Calculated properties

formula; symmetry; system; functional; remark; magnetic moment per atom [μB per atom]
Cu2CoBr4; I-42m; (101) surface, 9.9 Å film; r2SCAN meta-GGA; -; 0.43
CsCo3O6; C2/m; -; r2SCAN+rVV10; -; 0.20
RaCrS2; P4/nmm; (001) facet, 9.1 Å slab; r2SCAN meta-GGA; -; 1.00
Fe6BSi2; P-62m; -; HSE06 hybrid DFT; -; 1.56
MnSnSb2O8; Cmmm; -; DFT-LDA; not the ground state; 0.40
AuCu8; -; (101) slab, t_film ≈ 10 Å, surface ∥ parent {311}_cubic, outermost Cu → Mn; HSE06 hybrid DFT; -; 1.04
Fe3Ni2; Pmna; (100) facet, 6.0 Å slab; GGA-PBEsol; -; 1.87
Ir2Co; I4/mmm; -; GGA-PBEsol; -; 0.42
MnPt3Cu; Cmcm; (001) facet, 7.7 Å slab; r2SCAN+rVV10; not the ground state; 0.94
Ir2CoNi; -; (100) slab, ≈7 Å thick, Co → Ru substitution at the outermost Co sites; HSE06 hybrid DFT; -; 0.97
Co4NiAg3; Cmmm; -; N12; -; 0.86
Ag2Cr2SnS6; C2/m; (110) facet, 10.3 Å slab; HSE06 hybrid DFT; -; 0.55
Mn2ZrWO8; Cmmm; -; HSEsol; not the ground state; 0.67
MnFeCoNi; P3m1; (11-20) facet, 4.9 Å slab; GGA-PBEsol; doubtful: the cells may differ in a second way, such as a distortion that only some of them made, so their differences needn't come from the stated change; 1.71
Fe2Ir3; R-3m; (10-11) facet, 4.6 Å slab; GGA-PBEsol; -; 0.98
MnIr5; -; (010) slab, with a thickness of about 11 Å; vdW-DF-cx; -; 0.31
VSn2; P6222; (0001) facet, 7.3 Å slab; GGA-PBEsol; -; 0.67
MnCuGa; P-6m2; -; PBEsol+SOC; -; 0.95
WFe2Al; P4/mmm; (110) facet, 4.0 Å slab; HSE06 hybrid DFT; -; 1.19
CaCoMnGe2; I-4m2; -; GGA-PBEsol; -; 0.47
InCdTiCl6; P312; (11-20) facet, 13.2 Å slab; r2SCAN+rVV10; -; 0.11
Ca2Pd4InSn; -; (10-10) slab, ≈8 Å thick, Ca → Eu substitution at the outermost Ca sites; HSE06 hybrid DFT; -; 0.91
Ni5Si; Pmmn; (001) facet, 9.8 Å slab; HSE06 hybrid DFT; doubtful: the cells may be in different spin or electronic states, so their differences needn't come from the stated change; 0.51
TaFe; Pm-3m; (110) facet, 8.6 Å slab; HSE06 hybrid DFT; -; 0.51
Co2GaGe; Fm-3m; (110) surface, 8.1 Å film; GGA-PBEsol; -; 0.00
RbMgCrF6; P312; -; r2SCAN meta-GGA; -; 0.33
Ta3VN4; P-6m2; (11-20) facet, 7.2 Å slab; GGA-PBEsol; -; 0.05
MnAu2Ag6; C2/m; (001) surface, 12.1 Å film; EV93; -; 0.49
lacunar spinel V4GeSe8; F-43m; -; HSE06 hybrid DFT; -; 0.46
Fe3As; P63/mmc; (0001) facet, 10.5 Å slab; DFT-LDA; -; 1.75
MnNiCu2; I4/mmm; (100) facet, 5.3 Å slab; HSE06 hybrid DFT; -; 1.26
Cu4Co2SiGeO10; Cm; -; HSE06 hybrid DFT; doubtful; 0.44